In7N2P4As (space group No. 160), uniaxial [11-20] strain of -0.75% / GFN1-xTB (tight binding) / volume: 24.0 Å³ per atom
Li2HgSiS2Se2 (space group No. 42) / DFT-PBEsol / elastic Debye temperature: 228.0 K
AgPbBr3 (space group Pm) / MACE-MPA-0 (machine-learned potential) / volume: 38.6 Å³ per atom
RbCsMgBrCl3 (space group No. 107), (001) in-plane biaxial strain of +3%, no out-of-plane cell relaxation / PBEsol+D3(BJ)+SOC / calculated band gap: 4.46 eV
PdS2Cl6 (space group P-1) / rVV10 / volume: 25.2 Å³ per atom
MgCdSe2 (space group Pmc21) / DFT-PBEsol (remark: without LO-TO splitting) / top optical phonon: 284 cm⁻¹
LaNiO3 (space group Imma) / PBEsol+SOC / calculated band gap: 0.00 eV [expt.: LaNiO3 (phase not stated): band gap = 0 eV (metallic, no gap)]
Ag3AlGa2O6 (space group C2/m) / hybrid DFT (HSE06) / calculated smallest direct gap: 2.324 eV
niobium nickel silicide NbNiSi (space group No. 74) / DFT-PBEsol / bulk modulus: 232 GPa
BaLa2Ir intermetallic (space group No. 160) / MACE-MPA-0 (machine-learned potential) / volume: 40.8 Å³ per atom
ordered CGe0.5Si3.5 (space group No. 160) / SevenNet-0 (machine-learned potential) / bulk modulus: 95 GPa
YAgNiB2C (space group No. 119) / DFT-PBEsol (remark: without LO-TO splitting) / top optical phonon: 1395 cm⁻¹